First-principles data

crystal	symmetry	case	theory	interatomic distance d_O–O from the defect O, averaged over 2 adjacent O atoms [Å]	total spin magnetic moment [Bohr magnetons]
monoclinic HfO2	P21/c	Ti on Hf's site next to interstitial O, charge +2, C1 symmetry	r²SCAN	1.468	0